Task: estimate the LAK on r2SCAN geometries result for an In atom (bonded to 6 O; to 5 O without the defect; 2.66 Å from the defect) at interstitial H (charge -1; as a hydroxyl; nearest metals In at 2.6 Å, In at 2.7 Å, In at 2.7 Å, In at 2.8 Å and In at 2.9 Å) in amorphous In-Ga-Zn oxide (In:Ga:Zn = 2:3:1) (remark: such values missed their lab check, which had only other elements; a learned potential made the glass; it may ionize in a larger cell; metals trap two of the electrons, and in HSE06 such forms are almost never as stable as charge +1; includes a lasting rearrangement of the glass).
Answer: quadrupole coupling C_Q of ¹¹⁵In 164 MHz

Q: What does LAK on r2SCAN geometries give for an In atom (bonded to 4 O at 2.08 to 2.12 Å) in a-InGaZnO (In:Ga:Zn = 2:1:3) (sample 5, generated by quenching, no defect introduced) (remark: such values missed their lab check, which had only other elements; a learned potential made the glass)?
A: The quadrupole coupling C_Q of ¹¹⁵In is 190 MHz.

Task: estimate the r2SCAN result for an In atom (bonded to 6 O; 3.80 Å from the defect) at interstitial H (charge -1; as a hydroxyl; nearest metals In at 2.1 Å, In at 2.4 Å, In at 2.4 Å, In at 2.7 Å and In at 2.8 Å) in amorphous indium gallium oxide with an atomic In:Ga ratio of 2:1 (remark: such values missed their lab check, which had only other elements; a learned potential made the glass; the structure isn't a minimum in HSE06; it may ionize in a larger cell; metals trap two of the electrons, and in HSE06 such forms are almost never as stable as charge +1).
Answer: quadrupole coupling C_Q of ¹¹⁵In 350 MHz and field-gradient asymmetry η 0.53

Task: estimate the HSE06 on r2SCAN geometries result for an In atom (bonded to 5 O; 3.60 Å from the defect) at interstitial H (charge -1; as a hydroxyl; nearest metals Zn at 2.5 Å, In at 2.6 Å, In at 2.9 Å, In at 2.9 Å and In at 3.0 Å) in amorphous indium zinc oxide with an atomic In:Zn ratio of 5:1 (remark: such values missed their lab check, which had only other elements; a learned potential made the glass; it may ionize in a larger cell; metals trap two of the electrons, and in HSE06 such forms are almost never as stable as charge +1).
Answer: quadrupole coupling C_Q of ¹¹⁵In 74 MHz

Q: What does r2SCAN give for an In atom (bonded to 5 O; 2.74 Å from the defect) at an O vacancy (charge 0; the missing O was bonded to 3 In and 1 Zn; nearest metals Zn at 1.8 Å, In at 1.8 Å, In at 2.5 Å, In at 2.7 Å and Zn at 3.8 Å) in amorphous indium zinc oxide with an atomic In:Zn ratio of 2:1 (remark: such values missed their lab check, which had only other elements; a learned potential made the glass; the sign means little, as η is near 1)?
A: The quadrupole coupling C_Q of ¹¹⁵In is 291 MHz and the field-gradient asymmetry η is 0.97.

Task: estimate the r2SCAN result for an In atom (bonded to 5 O; 2.73 Å from the defect) at an O vacancy holding two H (charge +2; as one H on metal and a hydroxyl; the missing O was bonded to 2 In and 2 Zn; nearest metals In at 1.9 Å, Zn at 2.1 Å, Zn at 2.2 Å, In at 2.6 Å and Zn at 3.7 Å) in a-InGaZnO (In:Ga:Zn = 5:1:3) (remark: such values missed their lab check, which had only other elements; a learned potential made the glass).
Answer: quadrupole coupling C_Q of ¹¹⁵In -182 MHz and field-gradient asymmetry η 0.26

Q: What does HSE06 on r2SCAN geometries give for an In atom (bonded to 6 O; 2.50 Å from the defect) at an O vacancy with one H 4.1 Å away (charge -1; as H on metal; the missing O was bonded to 2 In and 2 Zn; the metals nearest to the vacant site are Zn at 1.6 Å, In at 1.8 Å, In at 2.5 Å, In at 3.1 Å and Zn at 3.3 Å) in amorphous In-Zn oxide (In:Zn = 1:1) (remark: such values missed their lab check, which had only other elements; a learned potential made the glass; metals trap two of the electrons, and in HSE06 such forms are almost never as stable as charge +1)?
A: The quadrupole coupling C_Q of ¹¹⁵In is 121 MHz.

Q: What does HSE06 on r2SCAN geometries give for an In atom (bonded to 6 O; 2.45 Å from the defect) at an O vacancy (charge +2; the missing O was bonded to 2 In and 1 Ga; nearest metals Ga at 2.1 Å, In at 2.4 Å, In at 2.4 Å, Zn at 2.9 Å and In at 3.5 Å) in a-InGaZnO (In:Ga:Zn = 10:1:1) (remark: such values missed their lab check, which had only other elements; a learned potential made the glass)?
A: The quadrupole coupling C_Q of ¹¹⁵In is 104 MHz.

Task: estimate the r2SCAN with semicore states result for an In atom (bonded to 6 O at 2.09 to 2.36 Å) (the lower in coupling of 2 such) in a-InGaZnO (In:Ga:Zn = 3:2:1) (sample 5, generated by quenching, no defect introduced) (remark: such values missed their lab check, which had only other elements; a learned potential made the glass).
Answer: quadrupole coupling C_Q of ¹¹⁵In -263 MHz

Task: estimate the r2SCAN result for an In atom (bonded to 5 O; 3.85 Å from the defect) at an O vacancy (charge 0; the missing O was bonded to 2 In and 1 Zn; nearest metals Zn at 1.6 Å, In at 1.7 Å, In at 1.8 Å, In at 3.3 Å and Zn at 3.6 Å) in amorphous indium zinc oxide with an atomic In:Zn ratio of 1:2 (remark: such values missed their lab check, which had only other elements; a learned potential made the glass).
Answer: quadrupole coupling C_Q of ¹¹⁵In 197 MHz and field-gradient asymmetry η 0.45

Task: estimate the LAK on r2SCAN geometries result for an In atom (bonded to 5 O; 3.44 Å from the defect) at interstitial H (charge +1; as a hydroxyl; nearest metals In at 2.5 Å, In at 2.5 Å, In at 2.8 Å, In at 3.0 Å and In at 3.3 Å) in a-InGaZnO (In:Ga:Zn = 4:1:1) (remark: such values missed their lab check, which had only other elements; a learned potential made the glass).
Answer: quadrupole coupling C_Q of ¹¹⁵In 238 MHz

Q: What does HSE06 on r2SCAN geometries give for an In atom (with a share of the trapped electrons; neighbours O at 2.12, 2.24, 2.33 and 2.45 Å; nearest metal In at 2.99 Å; 2.13 Å from the defect) at an O vacancy holding one H (charge -1; as H on metal; the missing O was bonded to 4 In; nearest metals In at 1.5 Å, In at 2.1 Å, In at 2.2 Å, In at 2.5 Å and Zn at 3.7 Å) in a-InGaZnO (In:Ga:Zn = 5:1:6) (remark: such values missed their lab check, which had only other elements; a learned potential made the glass; it may ionize in a larger cell; metals trap two of the electrons, and in HSE06 such forms are almost never as stable as charge +1)?
A: The quadrupole coupling C_Q of ¹¹⁵In is -360 MHz and the field-gradient asymmetry η is 0.09.

Task: estimate the r2SCAN with semicore states result for an In atom (bonded to 6 O at 2.12 to 2.36 Å) in amorphous indium gallium oxide with an atomic In:Ga ratio of 1:1 (sample 6, generated by quenching, no defect introduced) (remark: such values missed their lab check, which had only other elements; a learned potential made the glass).
Answer: quadrupole coupling C_Q of ¹¹⁵In 254 MHz

Task: estimate the r2SCAN with semicore states result for an In atom (bonded to 5 O at 2.09 to 2.16 Å) in a-InGaZnO (In:Ga:Zn = 3:1:1) (sample 8, generated by quenching, no defect introduced) (remark: such values missed their lab check, which had only other elements; a learned potential made the glass).
Answer: quadrupole coupling C_Q of ¹¹⁵In 266 MHz

Task: estimate the r2SCAN result for an In atom (bonded to 6 O; 3.44 Å from the defect) at an O vacancy with one H 3.7 Å away (charge -1; as H on metal; the missing O was bonded to 1 In, 1 Ga and 1 Zn; the metals nearest to the vacant site are In at 2.2 Å, In at 2.6 Å, Ga at 3.3 Å, Zn at 3.6 Å and Ga at 3.8 Å) in amorphous In-Ga-Zn oxide (In:Ga:Zn = 2:1:1) (remark: such values missed their lab check, which had only other elements; a learned potential made the glass; it may ionize in a larger cell; metals trap two of the electrons, and in HSE06 such forms are almost never as stable as charge +1; includes a lasting rearrangement of the glass).
Answer: quadrupole coupling C_Q of ¹¹⁵In -137 MHz and field-gradient asymmetry η 0.46

Q: What does LAK on r2SCAN geometries give for an In atom (bonded to 6 O; 2.50 Å from the defect) at interstitial H (charge +1; as a hydroxyl; nearest metals In at 2.5 Å, In at 2.5 Å, In at 2.7 Å, Zn at 3.0 Å and In at 3.3 Å) in amorphous In-Ga-Zn oxide (In:Ga:Zn = 2:1:2) (remark: such values missed their lab check, which had only other elements; a learned potential made the glass)?
A: The quadrupole coupling C_Q of ¹¹⁵In is 253 MHz.

Task: estimate the HSE06 on r2SCAN geometries result for an In atom (bonded to 4 O; to 6 O without the defect; 2.78 Å from the defect) at an O vacancy (charge 0; the missing O was bonded to 4 In; nearest metals In at 1.7 Å, In at 2.2 Å, In at 2.4 Å, In at 2.8 Å and In at 3.3 Å) in amorphous In-Ga oxide (In:Ga = 3:1) (remark: such values missed their lab check, which had only other elements; a learned potential made the glass; it may ionize in a larger cell).
Answer: quadrupole coupling C_Q of ¹¹⁵In -392 MHz

Task: estimate the HSE06 on r2SCAN geometries result for an In atom (neighbours O at 2.10, 2.12, 2.16 and 2.21 Å; H at 1.90 Å; nearest metal In at 3.28 Å; 1.9 Å from the defect) at interstitial H (charge -1; as H on metal; nearest metals In at 1.9 Å, In at 2.0 Å, In at 2.8 Å, In at 3.0 Å and In at 3.3 Å) in a-In2O3 (remark: such values missed their lab check, which had only other elements; a learned potential made the glass; usually not the lowest form at this charge; the sign means little, as η is near 1).
Answer: quadrupole coupling C_Q of ¹¹⁵In 179 MHz and field-gradient asymmetry η 0.99

Q: What does HSE06 on r2SCAN geometries give for an In atom (bonded to 6 O; 2.85 Å from the defect) at interstitial H (charge +1; as a hydroxyl; nearest metals In at 2.6 Å, In at 2.7 Å, In at 2.8 Å, In at 2.9 Å and Ga at 3.1 Å) in a-InGaZnO (In:Ga:Zn = 4:2:3) (remark: such values missed their lab check, which had only other elements; a learned potential made the glass)?
A: The quadrupole coupling C_Q of ¹¹⁵In is 147 MHz.

Q: What does HSE06 on r2SCAN geometries give for an In atom (bonded to 5 O; 3.06 Å from the defect) at interstitial H (charge -1; as H on metal; nearest metals Zn at 1.7 Å, Zn at 1.7 Å, Zn at 2.1 Å, Zn at 2.6 Å and In at 3.1 Å) in amorphous In-Zn oxide (In:Zn = 1:5) (remark: such values missed their lab check, which had only other elements; a learned potential made the glass; usually not the lowest form at this charge)?
A: The quadrupole coupling C_Q of ¹¹⁵In is -268 MHz.

Q: What does r2SCAN give for an In atom (with a share of the trapped electrons; neighbours O at 2.08, 2.09, 2.14 and 2.14 Å; H at 1.98 Å; nearest metal Zn at 3.11 Å; 1.98 Å from the defect) at an O vacancy with one H 3.3 Å away (charge -1; as H on metal; the missing O was bonded to 3 In and 1 Zn; the metals nearest to the vacant site are In at 1.7 Å, In at 2.1 Å, In at 2.5 Å, In at 2.7 Å and Zn at 3.7 Å) in a-InGaZnO (In:Ga:Zn = 3:1:2) (remark: such values missed their lab check, which had only other elements; a learned potential made the glass; it may ionize in a larger cell; metals trap two of the electrons, and in HSE06 such forms are almost never as stable as charge +1)?
A: The quadrupole coupling C_Q of ¹¹⁵In is -135 MHz and the field-gradient asymmetry η is 0.49.

Task: estimate the LAK on r2SCAN geometries result for an In atom (bonded to 6 O; 2.51 Å from the defect) at interstitial H (charge -1; as a hydroxyl; nearest metals In at 2.5 Å, In at 2.5 Å, Ga at 2.5 Å, Ga at 2.6 Å and In at 2.6 Å) in amorphous indium gallium oxide with an atomic In:Ga ratio of 1:2 (remark: such values missed their lab check, which had only other elements; a learned potential made the glass; metals trap two of the electrons, and in HSE06 such forms are almost never as stable as charge +1).
Answer: quadrupole coupling C_Q of ¹¹⁵In 144 MHz

Task: estimate the LAK on r2SCAN geometries result for an In atom (bonded to 5 O; 2.59 Å from the defect) at interstitial H (charge -1; as a hydroxyl; nearest metals Ga at 2.4 Å, Ga at 2.5 Å, In at 2.6 Å, Ga at 3.0 Å and Ga at 3.1 Å) in amorphous indium gallium oxide with an atomic In:Ga ratio of 1:5 (remark: such values missed their lab check, which had only other elements; a learned potential made the glass; metals trap two of the electrons, and in HSE06 such forms are almost never as stable as charge +1).
Answer: quadrupole coupling C_Q of ¹¹⁵In -241 MHz

Task: estimate the r2SCAN result for an In atom (with a share of the trapped electrons; neighbours O at 2.13, 2.19 and 2.25 Å; nearest metal Ga at 2.88 Å; 2.83 Å from the defect) at interstitial H (charge -1; as a hydroxyl; nearest metals Ga at 2.4 Å, Ga at 2.4 Å, In at 2.8 Å, Ga at 2.9 Å and Ga at 3.0 Å) in a-InGaZnO (In:Ga:Zn = 1:2:1) (remark: such values missed their lab check, which had only other elements; a learned potential made the glass; it may ionize in a larger cell; metals trap two of the electrons, and in HSE06 such forms are almost never as stable as charge +1; includes a lasting rearrangement of the glass).
Answer: quadrupole coupling C_Q of ¹¹⁵In -361 MHz and field-gradient asymmetry η 0.18